r²SCAN-D4/SMD//B3LYP-D4 predicts that the aqueous cleavage of the Zn-O bond of Zn(OH)(H2O)2-OSn(OH)3 (a cluster model of an oxide of In, Ga, Zn or Sn, such as IGZO or ITO) by H2O2 (keeping its O-O bond) (plus 3 explicit H2O, etchant conc. 1 M, route beginning with attachment of the incoming group to the metal) (remark: this method missed its lab check; the change with temperature is unreliable; the metal has fewer neighbors than in many solids, so may react far more easily than its film; the metal may hold too few waters; ωB97M-V's barriers on metals are below measured ones; forms with a further bridge, which can be much lower, were left out) has a lg(k/s⁻¹) per bond from Eyring theory at 80 °C and c(etchant) = 1 mol/L of 7.5. r²SCAN-D4/SMD//B3LYP-D4 predicts that NH3-assisted hydrolysis of the B-O bond in B(OH)F-OSi(OH)3 (a borosilicate glass cluster model) in aqueous solution (3 extra explicit H2O, [etchant] = 1 M, associative pathway) (remark: this method missed its lab check; the change with temperature is unreliable) has a lg(k/s⁻¹) per bond from Eyring theory at 80 °C and c(etchant) = 1 mol/L of 5.8. r²SCAN-D4/SMD//B3LYP-D4 gives the wet-etch step in which HF in water breaks the Si-O bond of the SiO2 cluster model SiF3-OSiH3 (6 extra explicit H2O, [etchant] = 1 M, associative pathway) (remark: this method missed its lab check; the change with temperature is unreliable; rough, as its top isn't a saddle) a lg(k/s⁻¹) per bond from Eyring theory at 80 °C and c(etchant) = 1 mol/L of 7.6. r²SCAN-D4/SMD//B3LYP-D4 gives the aqueous cleavage of the Si-As bond of SiF3-AsH2 (a cluster model of arsenic-doped silicon) by F⁻ (3 extra explicit H2O, [etchant] = 1 M, associative pathway) (remark: this method missed its lab check; the change with temperature is unreliable) a lg(k/s⁻¹) per bond from Eyring theory at 80 °C and c(etchant) = 1 mol/L of 6.6. r²SCAN-D4/SMD//B3LYP-D4 predicts that Si–O bond cleavage in Si(OSiH3)F2-OSiH3 (a cluster model of SiO2) by HF2⁻ in aqueous solution (2 extra explicit H2O, [etchant] = 1 M, associative pathway) (remark: this method missed its lab check; the change with temperature is unreliable) has a lg(k/s⁻¹) per bond from Eyring theory at 80 °C and c(etchant) = 1 mol/L of 8.1. LC-ωPBE-D3(BJ)/SMD//B3LYP-D4 predicts that the SiF3-N(SiH3)2 + HF reaction in water (Si–N bond breaking, silicon nitride cluster model) (4 extra explicit H2O, [etchant] = 1 M, associative pathway) (remark: this method missed its lab check; the change with temperature is unreliable; rough, as its top isn't a saddle; ωB97M-V's Si-N barriers are far below those from measured etch rates) has a lg(k/s⁻¹) per bond from Eyring theory at 80 °C and c(etchant) = 1 mol/L of 6.1. LC-ωPBE-D3(BJ)/SMD//B3LYP-D4 gives the aqueous cleavage of the Si-O bond of Si(OH)2-O in the ring Si(OH)2O(SiH2O) (a cluster model of strained SiO2) by HF2⁻ with NH4⁺ (associative reaction path, 1 M etchant as a preformed complex, 3 added explicit waters) (remark: this method missed its lab check; the change with temperature is unreliable) a log10 of the pseudo-first-order Eyring rate constant per bond in s⁻¹ at 80 °C and 1 mol/L preassociated etchant of 7.0. PBE0-D3(BJ)/SMD//B3LYP-D4 gives the oxidative attack of aqueous H2O2, accompanied by the F⁻ ion, on the Ge–Si bond of the SiGe model cluster GeH(SiH3)(OH)-SiH3 (3 additional explicit water molecules, 1 M preassociated etchant, stepwise oxidation) (remark: this method missed its lab check; the change with temperature is unreliable; ωB97M-V's barriers for Ge and SiGe are far above those from measured etch rates) a log10 of the pseudo-first-order Eyring rate constant per bond in s⁻¹ at 80 °C and 1 mol/L preassociated etchant of -0.8. r²SCAN-D4/SMD//B3LYP-D4 predicts that Y–O bond cleavage in the yttrium silicate cluster model Y(OH)2(H2O)–OSi(OH)3 by HF with H3O⁺ in aqueous solution (via initial addition of the incoming ligand to the metal, 1 M etchant as a preformed complex, 3 added explicit waters) (remark: this method missed its lab check; the metal has fewer neighbors than in many solids, so may react far more easily than its film; the metal may hold too few waters; ωB97M-V's barriers on metals are below measured ones; forms with a further bridge, which can be much lower, were left out) has a log10 of the pseudo-first-order Eyring rate constant per bond in s⁻¹ at 25 °C and 1 mol/L preassociated etchant of 5.4. PBE0-D3(BJ)/SMD//B3LYP-D4 gives Sc–O bond cleavage in ScF2(H2O)-OSc(OH)2(H2O) (a cluster model of Sc2O3) by HF2⁻ in aqueous solution (plus 3 explicit H2O, etchant conc. 1 M, route beginning with attachment of the incoming group to the metal) (remark: this method missed its lab check; the change with temperature is unreliable; the metal has fewer neighbors than in many solids, so may react far more easily than its film; the metal may hold too few waters; ωB97M-V's barriers on metals are below measured ones; forms with a further bridge, which can be much lower, were left out) a lg(k/s⁻¹) per bond from Eyring theory at 80 °C and c(etchant) = 1 mol/L of 7.5. PBE0-D3(BJ)/SMD//B3LYP-D4 gives silicon–carbon bond scission by the HF2⁻ ion in water for SiC or SiCO modeled as the cluster SiF3-CH2Si(OH)3 (3 extra explicit H2O, [etchant] = 1 M, associative pathway) (remark: this method missed its lab check; the change with temperature is unreliable) a lg(k/s⁻¹) per bond from Eyring theory at 80 °C and c(etchant) = 1 mol/L of -3.6. LC-ωPBE-D3(BJ)/SMD//B3LYP-D4 predicts that the aqueous cleavage of the Si-H bond of SiH-H on an edge of a ten-atom cage cut from silicon and capped with H, as on a (100) face (a cluster model of silicon) by OH⁻ with N(CH3)4⁺ (3 further explicit waters, etchant at 1 mol/L, its parts already together, associative path) (remark: this method missed its lab check; the change with temperature is unreliable; B3LYP-D4 and ωB97M-V disagree, so the saddle may be misplaced) has a log10 of the pseudo-first-order Eyring rate constant per bond in s⁻¹ at 80 °C and 1 mol/L preassociated etchant of 2.7. DLPNO-CCSD(T)/CBS//B3LYP-D4 plus ωB97M-V/SMD solvation gives aq. ClO⁻ oxidation of GeH3-SiH3 (Ge-Si bond, cluster model for SiGe) (microsolvated by 3 additional waters, 1 mol/L etchant, concerted oxidation) (remark: this method missed its lab check; the change with temperature is unreliable; only the oxidant's O transfer was searched, and its Cl transfer may be much faster; ωB97M-V's barriers for Ge and SiGe are far above those from measured etch rates) a lg(k/s⁻¹) per bond from Eyring theory at 80 °C and c(etchant) = 1 mol/L of 2.6. r²SCAN-D4/SMD//B3LYP-D4 gives the rupture of the Si–N linkage upon H2F3⁻ attack on Si(OH)2F–NHSiH3 (a molecular model of silicon nitride) in aqueous media (3 extra explicit H2O, [etchant] = 1 M, associative pathway) (remark: this method missed its lab check; the change with temperature is unreliable; ωB97M-V's Si-N barriers are far below those from measured etch rates) a lg(k/s⁻¹) per bond from Eyring theory at 80 °C and c(etchant) = 1 mol/L of 6.0. r²SCAN-D4/SMD//B3LYP-D4 gives the aqueous cleavage of the Si-H bond of Si(SiH3)F2-H (a cluster model of silicon) by water (helped by H3PO4) (3 further explicit waters, etchant at 1 mol/L, associative path) (remark: this method missed its lab check; the change with temperature is unreliable) a lg(k/s⁻¹) per bond from Eyring theory at 80 °C and c(etchant) = 1 mol/L of 4.7 and a lg(k/s⁻¹) per bond from Eyring theory at 160 °C and c(etchant) = 1 mol/L of 4.4. LC-ωPBE-D3(BJ)/SMD//B3LYP-D4 predicts that B–N bond cleavage in B(NH2)(OH)–NHB(NH2)2 (cluster model of BN) by aqueous HF (3 extra explicit H2O, [etchant] = 1 M, associative pathway) (remark: this method missed its lab check; the change with temperature is unreliable; probably overstates the barrier, as another protonated group would leave first) has a lg(k/s⁻¹) per bond from Eyring theory at 80 °C and c(etchant) = 1 mol/L of 5.9. r²SCAN-D4/SMD//B3LYP-D4 predicts that aqueous-phase Si–Si bond scission by water (aided by NH3) in the SiH(SiH3)F-SiH3 cluster model of Si (3 extra explicit H2O, [etchant] = 1 M, associative pathway) (remark: this method missed its lab check; the change with temperature is unreliable) has a lg(k/s⁻¹) per bond from Eyring theory at 80 °C and c(etchant) = 1 mol/L of 4.4. r²SCAN-D4/SMD//B3LYP-D4 gives HF-induced splitting of GeH(SiH3)2-SiH3 (SiGe model cluster) at its Ge–Si bond with H3O⁺ as co-reactant under aqueous conditions (cluster + 3 explicit waters, 1 mol dm⁻³ etchant as a preassociated complex, dissociative) (remark: this method missed its lab check; the change with temperature is unreliable; ωB97M-V's barriers for Ge and SiGe are far above those from measured etch rates) a log10 of the pseudo-first-order Eyring rate constant per bond in s⁻¹ at 80 °C and 1 mol/L preassociated etchant of -15.2. LC-ωPBE-D3(BJ)/SMD//B3LYP-D4 predicts that the aqueous reaction in which H3PO4 breaks the Sn-O bond of the Sn(CH3)2(OH)-OSn(OH)2CH3 cluster (a model for a tin-oxo metal oxide resist) (plus 3 explicit H2O, etchant conc. 1 M, route beginning with attachment of the incoming group to the metal) (remark: this method missed its lab check; the change with temperature is unreliable; rough, as its top isn't a saddle; the metal has fewer neighbors than in many solids, so may react far more easily than its film; the metal may hold too few waters; ωB97M-V's barriers on metals are below measured ones; forms with a further bridge, which can be much lower, were left out) has a lg(k/s⁻¹) per bond from Eyring theory at 80 °C and c(etchant) = 1 mol/L of 8.2 and a lg(k/s⁻¹) per bond from Eyring theory at 160 °C and c(etchant) = 1 mol/L of 9.0. ωB97M-V/C-PCM//B3LYP-D4 predicts that the rupture of the Si–N linkage upon OH⁻ attack on SiF3–N(SiH3)2 (a molecular model of silicon nitride) in aqueous media (2 extra explicit H2O, [etchant] = 1 M, associative pathway) (remark: this method missed its lab check; the change with temperature is unreliable; ωB97M-V's Si-N barriers are far below those from measured etch rates) has a lg(k/s⁻¹) per bond from Eyring theory at 80 °C and c(etchant) = 1 mol/L of 0.8. LC-ωPBE-D3(BJ)/SMD//B3LYP-D4 predicts that the aqueous cleavage of the Si-N bond of Si(OH)F2-NHSiH3 (a cluster model of silicon nitride) by HF2⁻ with NH4⁺ (3 further explicit waters, etchant at 1 mol/L, its parts already together, associative path) (remark: this method missed its lab check; the change with temperature is unreliable; ωB97M-V's Si-N barriers are far below those from measured etch rates) has a log10 of the pseudo-first-order Eyring rate constant per bond in s⁻¹ at 80 °C and 1 mol/L preassociated etchant of 6.3. PBE0-D3(BJ)/SMD//B3LYP-D4 predicts that the aqueous oxidation of the Si-C bond of SiF3-CH2SiH3 (a cluster model of SiC or SiCO) by HO2⁻ (3 further explicit waters, etchant at 1 mol/L, multistep oxidation) (remark: this method missed its lab check; the change with temperature is unreliable) has a lg(k/s⁻¹) per bond from Eyring theory at 80 °C and c(etchant) = 1 mol/L of -5.4. LC-ωPBE-D3(BJ)/SMD//B3LYP-D4 predicts that Si-C scission of SiF3-CH2F by OH⁻ in water, modelling a low-k film before or after plasma exposure (3 extra explicit H2O, [etchant] = 1 M, associative pathway) (remark: this method missed its lab check; the change with temperature is unreliable) has a lg(k/s⁻¹) per bond from Eyring theory at 80 °C and c(etchant) = 1 mol/L of -7.6. ωB97M-V/C-PCM//B3LYP-D4 predicts that the cleavage of the B–O bond in the borosilicate glass model cluster BF2-OSi(OH)3 by aqueous H3PO4 (3 extra explicit H2O, [etchant] = 1 M, associative pathway) (remark: this method missed its lab check; rough, as its top isn't a saddle) has a lg(k/s⁻¹) per bond from Eyring theory at 25 °C and c(etchant) = 1 mol/L of -0.9.